Computed values

* rock-salt magnesia, Au on the Mg site (Au(Mg)), charge 0, spin 1/2, about D4h symmetry, nucleus: Mg with 6 O at 2.04 to 2.11 Å, 4.24 Å from the atom with the most spin, mean of 4 alike: HSE06 quadrupole coupling eQVzz/h of ²⁵Mg -1.48 MHz, field-gradient asymmetry η 0.22, net spin on the atom (in its Voronoi cell) 0.007 electrons, net s spin on the atom (in its PAW sphere) 0.001 electrons, net p spin on the atom (in its PAW sphere) 0.002 electrons, net d spin on the atom (in its PAW sphere) 0.001 electrons
* β-trisilicon tetranitride, P–Mg defect pair (P(Si)–Mg(Si)), charge +1, spin 1, about C1 symmetry, nucleus: Mg with 4 N at 1.91 to 1.98 Å, part of the defect, 1.98 Å from the atom with the most spin: DD-PBE0 on HSE06 geometries quadrupole coupling eQVzz/h of ²⁵Mg 4.96 MHz, net spin on the atom (in its Voronoi cell) -0.002 electrons
* wurtzite aluminium nitride (#186), vacancy–Mg defect pair (V(N)–Mg(Al)), charge +1, spin 1/2, about Cs symmetry, nucleus: Mg with 3 N at 1.99 to 2.01 Å, part of the defect, 3.33 Å from the atom with the most spin: HSE06 quadrupole coupling eQVzz/h of ²⁵Mg 24.0 MHz, field-gradient asymmetry η 0.19, net spin on the atom (in its Voronoi cell) 0.153 electrons, net s spin on the atom (in its PAW sphere) 0.003 electrons, net p spin on the atom (in its PAW sphere) 0.010 electrons, net d spin on the atom (in its PAW sphere) 0.002 electrons
* alpha-aluminium oxide, Zn–Mg defect pair (Zn(Al)–Mg(Al)), charge 0, spin 1, about C1 symmetry, nucleus: Mg with 6 O at 1.93 to 2.07 Å, part of the defect, 1.99 Å from the atom with the most spin: r²SCAN on HSE06 geometries quadrupole coupling eQVzz/h of ²⁵Mg -4.07 MHz, net spin on the atom (in its Voronoi cell) -0.004 electrons
* ferroelectric orthorhombic hafnium dioxide, Mg–La defect pair (Mg(Hf)–La(Hf)), charge 0, spin 1/2, about C1 symmetry, nucleus: Mg with 7 O at 2.00 to 2.46 Å, part of the defect, 2.46 Å from the atom with the most spin: PBEsol on HSE06 geometries (remark: the electron may be partly the host's own) quadrupole coupling eQVzz/h of ²⁵Mg 8.33 MHz, net spin on the atom (in its Voronoi cell) -0.001 electrons
* hafnium zirconate (HfZrO4) (#7), Ta–Mg defect pair (Ta(Hf)–Mg(Hf)), polar orthorhombic phase, Hf and Zr in alternate (001) planes, charge 0, spin 1/2, about C1 symmetry, nucleus: Mg with 6 O at 2.08 to 2.29 Å, part of the defect, 2.1 Å from the atom with the most spin: DD-PBE0 on HSE06 geometries quadrupole coupling eQVzz/h of ²⁵Mg 4.34 MHz, net spin on the atom (in its Voronoi cell) -0.004 electrons